First-principles data

Compound & Space group & Theory & ΔE$_f$ [eV/atom] \\
\hline
In2SnSb3 & Cc & r2SCAN+rVV10 & -0.03 \\
Mn$_2$Ti$_3$Sb(PO$_4$)$_6$ & R3 & r2SCAN+U & -2.60 \\
ZrTi2InB & P4/mmm & r2SCAN & -0.47 \\
MnHfN2 & I41/amd & r2SCAN & -1.33 \\